Formula & Space group & System & Functional & Remark & Result & measured \\
\hline
GeSb2STe3 & - & sheet, +3% uniaxial strain in its plane, at right angles to a shortest lattice vector & r2SCAN & doubtful: the k-points may have missed a band edge, or a crossing of bands & hole conductivity effective mass (directional harmonic mean) 0.302 m₀ & - \\
cotunnite hafnium oxide & Pnma & under an applied pressure of 4.5 GPa & rSCAN & - & hole conductivity effective mass (directional harmonic mean) 1.030 m₀ & - \\
cubic barium zirconate & Pm-3m & - & PBEsol & doubtful & hole conductivity effective mass (directional harmonic mean) 1.272 m₀ & - \\
monoclinic HfNbNO3 & P2_1 & - & PBEsol & doubtful & hole conductivity effective mass (directional harmonic mean) 1.642 m₀ & - \\
beta-quartz beryllium fluoride & - & - & PBEsol & doubtful & hole conductivity effective mass (directional harmonic mean) 4.801 m₀ & - \\
cubic AlLaO3 & - & +2% [110] uniaxial strain & r2SCAN & doubtful & hole conductivity effective mass (directional harmonic mean) 0.948 m₀ & - \\
monoclinic Na5Cl3I2 & C2/m & (001) biaxial strain, ε∥ = +1%, ε⊥ = 0 & PBE & doubtful & hole conductivity effective mass (directional harmonic mean) 1.170 m₀ & - \\
orthorhombic Li2GaAlO4 & C222_1 & - & PBE & - & hole conductivity effective mass (directional harmonic mean) 2.801 m₀ & - \\
hexagonal gallium nitride & P6_3/mmc & - & GLLB-SC & doubtful & hole conductivity effective mass (directional harmonic mean) 2.108 m₀ & GaN (phase not stated): hole mass 0.6 m_e (4 K) \\
monoclinic Mg4ZnCdO6 & Pm & (001) biaxial strain, ε∥ = +1%, ε⊥ = 0 & PBEsol & doubtful & hole conductivity effective mass (directional harmonic mean) 1.573 m₀ & - \\
rhombohedral Sc4GaN5 & R-3m & - & r2SCAN & - & hole conductivity effective mass (directional harmonic mean) 0.642 m₀ & - \\
monoclinic YAlN2 & Pm & - & PBE & - & hole conductivity effective mass (directional harmonic mean) 0.576 m₀ & - \\
orthorhombic Ba2SrHfTi2O9 & Cmmm & - & PBE & doubtful & hole conductivity effective mass (directional harmonic mean) 1.252 m₀ & - \\
monoclinic SnSi3O8 & P2/m & - & r2SCAN & - & hole conductivity effective mass (directional harmonic mean) 1.335 m₀; arithmetic mean of the Voigt and Reuss shear moduli 174.1 GPa; isotropic Young's modulus in the Voigt–Reuss–Hill (VRH) scheme 433.2 GPa; polycrystalline Poisson's ratio ν (Hill average) 0.244; longitudinal sound velocity vl (polycrystalline) 9.936 km/s & - \\
Al2AsSb & P3m1 & - & r2SCAN+D3(BJ) & - & hole conductivity effective mass (directional harmonic mean) 0.287 m₀ & - \\
tetragonal barium copper sulfur fluoride & P4/nmm & - & WC & - & hole conductivity effective mass (directional harmonic mean) 0.899 m₀ & - \\